Calculated properties

Q: What does a collision-limit estimate on CCSD(T)//PBE0-D3(BJ) give for the gas-phase reaction ZnCl(NH2) → Zn(NH2) + Cl (remark: not checked against measurements)?
A: The log10 of the upper limit to the high-pressure-limit rate constant (s⁻¹) at 200 °C is -33.2, the log10 of the upper limit to the high-pressure-limit rate constant (s⁻¹) at 300 °C is -24.5 and the log10 of the upper limit to the high-pressure-limit rate constant (s⁻¹) at 400 °C is -18.4.

Task: estimate the DD-r2SCAN result for S on Si's site in 4H-SiC [P63mc] (on the quasi-cubic site of Si, net spin 0 μB at charge 0 and 1 μB at charge -1, in a metastable form at charge 0) (remark: such barriers missed their lab check, and real ones can be far lower).
Answer: Marcus electron-capture barrier, q = 0 0.00 eV

Task: estimate the rev-vdW-DF2 result for CH3CH(CH3)N on the Ni/Si-terminated NiSi(010) surface (b < a < c setting) (remark: this method missed its lab check).
Answer: formation energy (gas-phase references: CH4, NH3, H2) 0.91 eV

Q: What does HSE06 ΔSCF on r2SCAN+rVV10 geometries give for a surface O atom (bonded to H and Si, and to Ru of the adsorbate; level with the adsorbate-free surface's top heavy atom) beside the adsorbed product of the step O-H* + RuCp2 → O-Ru(C5H5)* + CpH on α-cristobalite SiO2(101) with 4.9 single silanols per nm² (coverage 0.61 per nm²) (remark: its lab check passed, but had no case like this; the product may have lower forms)?
A: The O 1s XPS binding energy referred to the vacuum level of the surface before adsorption and calibrated to a single measured peak is 539.27 eV and the XPS chemical shift of O 1s from the substrate component is 1.32 eV.

Q: What does r²SCAN give for the interstitial H-H pair in Ru [P6_3/mmc] (96-site cell, pair separation 2.25 Å, 3 common host neighbours, 6 Ru neighbours for each H)?
A: The excess relaxation volume of the pair over the two separated defects combined is 0.0 Å^3, the maximum host-atom displacement is 0.06 angstrom, the Bader charge on H is -0.20 e and the minimum H-Ru distance is 1.91 angstrom.

Task: estimate the r2SCAN ΔSCF on r2SCAN+rVV10 geometries result for a surface O atom (bonded to H and 2 Hf, and to Mo of the adsorbate; donating an H bond to O; 1.3 Å below the adsorbate-free surface's top heavy atom) beside the adsorbed product of the step N-H* + MoO2Cl2 → N-MoO2Cl* + HCl on monoclinic HfO2(001) after amination, with bridge-bonded NH2 at 3.8 nm⁻² and bridge-bonded OH at 3.8 nm⁻² (coverage 0.95 × 10¹⁴ cm⁻²) (remark: its lab check passed, but had no case like this; the surface is metastable, as it has a lower form; the product may have lower forms).
Answer: O 1s XPS binding energy referred to the vacuum level of the surface before adsorption and calibrated to a single measured peak 536.12 eV, XPS chemical shift of O 1s from the substrate component 1.41 eV, initial-state term of ΔEB(O 1s) relative to the substrate line 0.60 eV and relaxation contribution to the O 1s chemical shift with respect to the substrate peak 0.81 eV

Task: estimate the PBE0-D3(BJ) result for the gas-phase reaction BBr → B + Br (remark: not checked against measurements).
Answer: ΔH_diss(298 K) of the bond 427.7 kJ/mol and ΔS_rxn at 298 K and 1 bar 104 J/(mol K)

Q: What does LAK on r2SCAN geometries give for an O atom (bonded to 3 In at 2.09 to 2.17 Å) in amorphous 3:1:1 indium-gallium-zinc oxide (quenched structure 1, no defects) (remark: such values missed their lab check; a learned potential made the glass)?
A: The oxygen-17 quadrupolar coupling C_Q is 3.93 MHz.

Q: What does PBE0-D3(BJ)//ωB97X-D3(BJ) give for the gas-phase dissociative ionization e⁻ + TaMe5 → TaMe4 + CH3⁺ + 2 e⁻ (remark: not checked against measurements; a structure keeps a stray imaginary mode)?
A: The reaction threshold energy from thermochemistry at 0 K is 12.31 eV.

Task: estimate the RPBE//rev-vdW-DF2 result for the SiH2 adsorbate on Mo(321) (remark: the same calculation in rev-vdW-DF2 missed its lab check; some starts fell apart, so it may be short-lived).
Answer: E_f (vs. SiH4(g), H2(g)) -1.69 eV

Task: estimate the DD-RSH-CAM result for an arsenic substitutional on zirconium (AsZr) in zircon (O4SiZr).
Answer: nearest-neighbour As–O distance, charge state +1 1.83 angstrom, distance of the As atom from the lattice site, charge +1 0.46 angstrom, nearest-neighbour As–O distance, charge state -1 1.91 angstrom and distance of the As atom from the lattice site, charge -1 0.34 angstrom

Q: What does a collision-limit estimate on r2SCAN-D4//PBE0-D3(BJ) give for the gas-phase reaction BCl2(OiPr) → BCl(OiPr) + Cl (remark: not checked against measurements)?
A: The log10 of the upper limit to the high-pressure-limit rate constant (s⁻¹) at 200 °C is -36.6, the log10 of the upper limit to the high-pressure-limit rate constant (s⁻¹) at 300 °C is -27.2 and the log10 of the upper limit to the high-pressure-limit rate constant (s⁻¹) at 400 °C is -20.6.